DFT results

InNi3Ag2 in R-3m
functional: r²SCAN
remark: doubtful
ab-plane electron-phonon resistivity at 300 K: 22.34 μΩ·cm

AlAg2Pd2 in I4/mmm
functional: r²SCAN
ab-plane electron-phonon resistivity at 300 K: 4.233 μΩ·cm
phonon-induced electrical resistivity in the c direction at 300 K: 3.093 μΩ·cm
electron-phonon coupling parameter: 0.142
electron MFP at 300 K: 35.75 nm

MoN in R3m
functional: PBEsol
ab-plane electron-phonon resistivity at 300 K: 13.41 μΩ·cm
phonon-induced electrical resistivity in the c direction at 300 K: 108.7 μΩ·cm
electron-phonon coupling parameter: 0.787
electron MFP at 300 K: 3.951 nm

AgRh in P-3m1
functional: r²SCAN
ab-plane electron-phonon resistivity at 300 K: 10.71 μΩ·cm
phonon-induced electrical resistivity in the c direction at 300 K: 13.21 μΩ·cm
electron-phonon coupling parameter: 0.270
electron MFP at 300 K: 8.373 nm

Pt5Rh in P4/mmm
functional: r²SCAN
ab-plane electron-phonon resistivity at 300 K: 12.97 μΩ·cm
phonon-induced electrical resistivity in the c direction at 300 K: 15.81 μΩ·cm
electron-phonon coupling parameter: 0.606
electron MFP at 300 K: 4.294 nm

GaAs in P63/mmc, keeping the AlAs lattice
functional: PBEsol
ab-plane electron-phonon resistivity at 300 K: 22.57 μΩ·cm
phonon-induced electrical resistivity in the c direction at 300 K: 18.62 μΩ·cm
electron-phonon coupling parameter: 0.804
electron MFP at 300 K: 5.449 nm

La3Te2S in P-3m1, at 6 GPa
functional: PBEsol
ab-plane electron-phonon resistivity at 300 K: 28.93 μΩ·cm
phonon-induced electrical resistivity in the c direction at 300 K: 25.75 μΩ·cm
electron-phonon coupling parameter: 0.353
electron MFP at 300 K: 6.272 nm

Cu4Al2Ca in I4/mmm, keeping the CaMg2Cu4 lattice
functional: r²SCAN
ab-plane electron-phonon resistivity at 300 K: 14.96 μΩ·cm
phonon-induced electrical resistivity in the c direction at 300 K: 22.91 μΩ·cm
electron-phonon coupling parameter: 0.454
electron MFP at 300 K: 8.426 nm

BaGe2 in R-3m
functional: PBEsol
remark: doubtful
ab-plane electron-phonon resistivity at 300 K: 62.81 μΩ·cm
phonon-induced electrical resistivity in the c direction at 300 K: 34.32 μΩ·cm
electron-phonon coupling parameter: 0.119
electron MFP at 300 K: 14.46 nm

Zr3O in R-3c
functional: PBEsol
remark: doubtful
ab-plane electron-phonon resistivity at 300 K: 79.39 μΩ·cm
phonon-induced electrical resistivity in the c direction at 300 K: 36.30 μΩ·cm
electron-phonon coupling parameter: 0.220
electron MFP at 300 K: 5.849 nm

CuIr in I41/amd, keeping the IrRh lattice
functional: r²SCAN
ab-plane electron-phonon resistivity at 300 K: 25.37 μΩ·cm
phonon-induced electrical resistivity in the c direction at 300 K: 34.97 μΩ·cm
electron-phonon coupling parameter: 0.434
electron MFP at 300 K: 4.006 nm

RhPt2 in I4/mmm
functional: PBEsol
ab-plane electron-phonon resistivity at 300 K: 8.935 μΩ·cm
phonon-induced electrical resistivity in the c direction at 300 K: 9.527 μΩ·cm
electron-phonon coupling parameter: 0.553
electron MFP at 300 K: 4.463 nm

Al2Cu2Pd2TiZr in P-4m2
functional: r²SCAN
ab-plane electron-phonon resistivity at 300 K: 44.23 μΩ·cm
phonon-induced electrical resistivity in the c direction at 300 K: 49.03 μΩ·cm
electron-phonon coupling parameter: 0.431
electron MFP at 300 K: 4.316 nm

In3CuCo in P3m1
functional: r²SCAN
ab-plane electron-phonon resistivity at 300 K: 8.941 μΩ·cm
phonon-induced electrical resistivity in the c direction at 300 K: 16.65 μΩ·cm
electron-phonon coupling parameter: 0.155
electron MFP at 300 K: 17.08 nm

Al6CoLa in P4/mmm
functional: r²SCAN
ab-plane electron-phonon resistivity at 300 K: 17.45 μΩ·cm
phonon-induced electrical resistivity in the c direction at 300 K: 31.22 μΩ·cm
electron-phonon coupling parameter: 0.335
electron MFP at 300 K: 8.755 nm

Y2SiSe in R-3m
functional: r²SCAN
remark: doubtful
ab-plane electron-phonon resistivity at 300 K: 31.37 μΩ·cm
phonon-induced electrical resistivity in the c direction at 300 K: 40.36 μΩ·cm
electron-phonon coupling parameter: 0.129
electron MFP at 300 K: 19.14 nm

InZnCuBa in R3m
functional: r²SCAN
ab-plane electron-phonon resistivity at 300 K: 30.66 μΩ·cm
phonon-induced electrical resistivity in the c direction at 300 K: 102.2 μΩ·cm
electron-phonon coupling parameter: 0.772
electron MFP at 300 K: 5.244 nm

Ta5W4 in P-3m1
functional: r²SCAN
ab-plane electron-phonon resistivity at 300 K: 9.359 μΩ·cm
phonon-induced electrical resistivity in the c direction at 300 K: 12.18 μΩ·cm
electron-phonon coupling parameter: 0.448
electron MFP at 300 K: 8.590 nm

CuNiLaSi2 in I-4m2
functional: PBEsol
ab-plane electron-phonon resistivity at 300 K: 16.36 μΩ·cm
phonon-induced electrical resistivity in the c direction at 300 K: 10.28 μΩ·cm
electron-phonon coupling parameter: 0.304
electron MFP at 300 K: 9.374 nm

AlNbTiC in P-6m2
functional: r²SCAN
ab-plane electron-phonon resistivity at 300 K: 19.17 μΩ·cm
phonon-induced electrical resistivity in the c direction at 300 K: 39.06 μΩ·cm
electron-phonon coupling parameter: 0.226
electron MFP at 300 K: 9.758 nm
experiment: AlNbTiC (P63/mmc): resistivity = 78 μΩ cm (300 K)

V4TaCN4 in P3m1
functional: r²SCAN
ab-plane electron-phonon resistivity at 300 K: 27.70 μΩ·cm
phonon-induced electrical resistivity in the c direction at 300 K: 282.2 μΩ·cm
electron-phonon coupling parameter: 0.316
electron MFP at 300 K: 5.297 nm

ordered Ba0.5Ca0.5 in P4/mmm
functional: r²SCAN
ab-plane electron-phonon resistivity at 300 K: 94.79 μΩ·cm
phonon-induced electrical resistivity in the c direction at 300 K: 94.87 μΩ·cm
electron-phonon coupling parameter: 0.499
electron MFP at 300 K: 3.090 nm

Ti2B in R3m
functional: PBEsol
ab-plane electron-phonon resistivity at 300 K: 48.20 μΩ·cm
phonon-induced electrical resistivity in the c direction at 300 K: 252.8 μΩ·cm
electron-phonon coupling parameter: 0.749
electron MFP at 300 K: 2.954 nm

ordered Ta0.5Nb0.5Co3 in P4/mmm
functional: r²SCAN
ab-plane electron-phonon resistivity at 300 K: 9.894 μΩ·cm
phonon-induced electrical resistivity in the c direction at 300 K: 10.84 μΩ·cm
electron-phonon coupling parameter: 0.174
electron MFP at 300 K: 13.04 nm